{"formula": "interstitial Zr inside the layer in free-standing monolayer ZrNCl (β)", "xc": "rev-vdW-DF2", "remark": "the same atoms are lower as another defect; not checked against measurements", "binding energy of the free neutral atom to the sheet (positive if bound) [eV]": 3.03}
{"formula": "niobium adatom on a free-standing trigonal-prismatic (2H) WSe2 monolayer", "xc": "rev-vdW-DF2", "remark": "the same atoms are lower as another defect; not checked against measurements", "binding energy of the free neutral atom to the sheet (positive if bound) [eV]": 2.02}